Computed values

Within r²SCAN ΔSCF on r²SCAN+rVV10 geometries, a Si atom (bonded to 2 H and 2 N, and to 2 Cu of the surface) of intact adsorbed SiH2(NEt2)2 on bare (111)-oriented copper surface (coverage = 0.67/nm2) (remark: not checked against measurements) is found to have a core-level Si 2p3/2 binding-energy shift (relative to Si bonded to 2 H and 2 N in gaseous SiH2(NEt2)2, after adding the adsorbate-free surface's work function) of -0.53 eV, an initial-state part of the Si 2p3/2 shift (relative to Si bonded to 2 H and 2 N in gaseous SiH2(NEt2)2, after adding the adsorbate-free surface's work function) of 2.24 eV and a final-state (screening) part of the Si 2p3/2 shift (relative to Si bonded to 2 H and 2 N in gaseous SiH2(NEt2)2, after adding the adsorbate-free surface's work function) of -2.77 eV.